Relaxed structures from a DFT study of these cases:
- Zr in place of one Ta atom in the top plane of the Ta(110) surface
- Zr in place of one Ta atom 2.2 Å below the Ta(110) surface
- Zr in place of one Ta atom 4.6 Å below the Ta(110) surface

They can include metastable forms, forms that only their symmetry keeps from distorting, and reference structures, such as a clean host or a free molecule. Many lattices were held, and may come from another functional. Learned potentials proposed many of the starting structures, and made any amorphous part.

A slab (47 Ta and 1 Zr atoms), relaxed in rev-vdW-DF2 with the first 16 atoms held:
48
Lattice="8.0841 0 0 -2.6947 7.6218 0 0 0 25.2" pbc="T T F"
Ta 4.042 0 5.5
Ta 6.737 0.953 5.5
Ta 1.347 1.906 5.5
Ta 4.042 2.858 5.5
Ta -1.347 3.811 5.5
Ta 1.347 4.764 5.5
Ta 4.042 5.716 5.5
Ta -1.347 6.669 5.5
Ta 0 0 7.834
Ta 2.695 0.953 7.834
Ta 5.389 1.906 7.834
Ta 0 2.858 7.834
Ta 2.695 3.811 7.834
Ta 5.389 4.764 7.834
Ta 0 5.716 7.834
Ta 2.695 6.669 7.834
Ta 4.039 0 10.147
Ta 4.041 2.857 10.149
Ta 4.044 5.713 10.147
Ta -1.348 6.667 10.149
Ta 6.736 0.951 10.151
Ta 1.344 1.906 10.153
Ta -1.346 3.807 10.153
Ta 1.347 4.763 10.151
Ta 8.081 0.001 12.5
Ta 2.694 0.949 12.497
Ta 5.392 1.903 12.5
Ta -0.002 2.855 12.515
Ta 2.688 3.807 12.5
Ta 5.386 4.761 12.497
Ta -0.001 5.708 12.5
Ta 2.693 6.666 12.483
Ta 6.738 0.952 14.844
Ta 1.342 1.902 14.838
Ta 4.04 2.853 14.811
Ta 6.738 3.803 14.839
Ta 1.342 4.754 14.844
Ta 4.041 5.71 14.826
Ta -1.35 6.664 14.811
Ta 1.343 7.618 14.825
Ta 2.683 0.954 17.066
Ta 5.32 1.883 17.065
Ta 2.76 3.822 17.066
Ta 5.396 4.751 17.067
Ta -0.01 5.779 17.065
Ta 2.692 6.664 17.075
Ta 5.394 7.546 17.066
Zr 0 2.85 17.311

A slab (47 Ta and 1 Zr atoms), relaxed in rev-vdW-DF2 with the first 16 atoms held:
48
Lattice="8.0841 0 0 -2.6947 7.6218 0 0 0 25.2" pbc="T T F"
Ta 4.042 0 5.5
Ta 6.737 0.953 5.5
Ta 1.347 1.906 5.5
Ta 4.042 2.858 5.5
Ta -1.347 3.811 5.5
Ta 1.347 4.764 5.5
Ta 4.042 5.716 5.5
Ta -1.347 6.669 5.5
Ta 0 0 7.834
Ta 2.695 0.953 7.834
Ta 5.389 1.906 7.834
Ta 0 2.858 7.834
Ta 2.695 3.811 7.834
Ta 5.389 4.764 7.834
Ta 0 5.716 7.834
Ta 2.695 6.669 7.834
Ta 1.346 1.904 10.146
Ta 6.732 3.812 10.147
Ta 1.35 7.617 10.147
Ta 6.736 0.951 10.153
Ta 4.04 2.857 10.153
Ta 1.347 4.761 10.153
Ta 4.041 5.715 10.15
Ta -1.349 6.668 10.153
Ta 2.712 0.936 12.463
Ta 5.387 1.903 12.506
Ta -0.022 2.869 12.463
Ta 2.691 3.807 12.504
Ta 5.383 4.764 12.508
Ta -0.002 5.713 12.506
Ta 2.697 6.663 12.509
Ta 5.388 7.62 12.504
Ta 6.734 3.807 14.845
Ta 1.344 7.619 14.844
Ta 6.704 0.936 14.853
Zr 1.344 1.902 14.854
Ta 4.069 2.868 14.853
Ta 1.347 4.793 14.853
Ta 4.039 5.713 14.853
Ta -1.352 6.633 14.853
Ta 0.002 0.003 17.095
Ta 2.75 0.908 17.132
Ta 5.386 1.902 17.113
Ta -0.061 2.896 17.132
Ta 2.687 3.8 17.095
Ta 5.378 4.766 17.104
Ta -0.003 5.713 17.113
Ta 2.7 6.659 17.104

A slab (47 Ta and 1 Zr atoms), relaxed in rev-vdW-DF2 with the first 16 atoms held:
48
Lattice="8.0841 0 0 -2.6947 7.6218 0 0 0 25.2" pbc="T T F"
Ta 4.042 0 5.5
Ta 6.737 0.953 5.5
Ta 1.347 1.906 5.5
Ta 4.042 2.858 5.5
Ta -1.347 3.811 5.5
Ta 1.347 4.764 5.5
Ta 4.042 5.716 5.5
Ta -1.347 6.669 5.5
Ta 0 0 7.834
Ta 2.695 0.953 7.834
Ta 5.389 1.906 7.834
Ta 0 2.858 7.834
Ta 2.695 3.811 7.834
Ta 5.389 4.764 7.834
Ta 0 5.716 7.834
Ta 2.695 6.669 7.834
Ta 6.755 0.938 10.117
Ta 4.022 2.87 10.117
Ta 1.346 1.904 10.157
Ta -1.346 3.812 10.155
Ta 1.346 4.762 10.159
Ta 4.041 5.715 10.157
Ta -1.348 6.667 10.159
Ta 1.344 7.617 10.155
Ta 8.075 0.003 12.518
Ta 2.65 0.929 12.524
Zr 5.387 1.903 12.517
Ta 0.041 2.878 12.524
Ta 2.7 3.803 12.518
Ta 5.394 4.809 12.524
Ta -0.002 5.714 12.52
Ta 2.687 6.619 12.524
Ta 6.753 0.938 14.903
Ta 1.346 1.903 14.869
Ta 4.023 2.869 14.903
Ta 6.736 3.81 14.867
Ta 1.344 4.762 14.864
Ta 4.04 5.714 14.869
Ta -1.348 6.666 14.864
Ta 1.345 7.618 14.866
Ta 2.693 0.945 17.111
Ta 5.388 1.903 17.112
Ta -0.001 2.862 17.111
Ta 2.69 3.811 17.121
Ta 5.393 4.764 17.111
Ta -0.002 5.714 17.115
Ta 2.688 6.665 17.111
Ta -2.693 7.617 17.121
